amorphous phase of TiSi₂O₆, reaction Ti-O + NH3 → Ti-NH2 + H-O of one molecule with one Ti-O bond, for cleavage of one 2.18 Å bond chosen for its low final-state energy, with attack on Ti bound to 6 O and the leaving O bridging 3 Ti at 92° and 98° to the cleaved bond
functional: r²SCAN on r²SCAN+rVV10 geometries
remark: the same calculation in r2SCAN+rVV10 missed its lab check on reaction energies; a learned potential made the glass; other bonds change too; the search is unsure in glasses with a metal
overall reaction energy from the free gas molecule and guest-free glass to the product (negative if downhill): -0.77 eV

aqueous conversion of [RuO2(C2H3O2)(OH)(H2O)] (trigonal bipyramidal, triplet, ligand bound by 1 carboxyl O) to [RuO(C2H3O2)(OH)3(H2O)] (octahedral, singlet, ligand bound by 1 carboxyl O), balanced by liquid water; ligand, in any protonation state: acetate
functional: PBE0-D3(BJ)/SMD//B3LYP-D4 with no outer waters
remark: not checked against measurements
standard Gibbs energy change (ΔG°, 25 °C): 34.0 kJ/mol

α-quartz silicon dioxide, silicon-site zirconium complexed with silicon-site gallium (Zr_{Si}–Ga_{Si}), N↑ − N↓ equivalent to 2 μB at q = +1 and 1 μB at q = 0, higher-lying local minimum at q = 0
functional: HSE06 hybrid DFT
remark: it has rearranged away from the named sites; the same atoms are lower as another defect; such values missed their lab check
reorganization energy in charge state 0, from the optimized geometry of charge state +1: 2.77 eV

diffusion of the interstitial N along the Σ11 (113)[1-10] symmetric tilt grain boundary in L12 Al3Sc
functional: r2SCAN meta-GGA
remark: not checked against measurements
activation energy for migration along [11̄0]: 1.04 eV
activation energy for migration along [332̄]: 1.64 eV
lowest activation energy for migration along the boundary minus that in the bulk: -0.02 eV
migration barrier in the easiest direction minus the bulk's, plus the segregation energy: -0.71 eV

water-induced Si–C bond rupture in a low-κ organosilicate modeled as a Si(OH)₃-CH₃ cluster in aqueous solution, etchant at 1 mol/L, no additional explicit waters, direct adduct-free path
functional: r²SCAN-D4/SMD//B3LYP-D4
remark: this method missed its lab check
Gibbs energy of activation at 25 °C taken as the largest increase from the reactants or any preceding minimum: 192.4 kJ/mol
log10 of the per-bond transition state theory rate in s⁻¹ at 25 °C in pure H2O: -20.9

interstitial hydrogen beneath the stepped Rh(211) surface, 7 H adatoms per cell (9.9 nm⁻²), the most weakly bound one moved to its preferred site between 2.15 and 4.3 Å deep while the rest remain adsorbed
functional: rev-vdW-DF2
remark: this method missed its lab check on pure metals
ΔE relative to on-surface H: 0.73 eV

zinc telluride, zinc-site beryllium (Be_{Zn}), growth conditions chosen to minimise the dopant's formation energy, chemical potentials of -0.92 eV (Be) and -1.07 eV (Zn) referenced to the elements
functional: r²SCAN+rVV10 with HSE06 band edges
remark: not checked against measurements
formation energy at the VBM for charge state 0: 0.11 eV
formation energy for E_F in the middle of the band gap: 0.11 eV

a single Al adatom at a B step (with a triangular microfacet) of Pt(111)
functional: GGA-PBEsol
shortest distance to an Pt atom at the bottom of the step: 2.42 angstrom
net Bader charge at the bottom of the step: 1.68 e
size of the Hirshfeld local spin moment at the step foot: 0.00 μ_B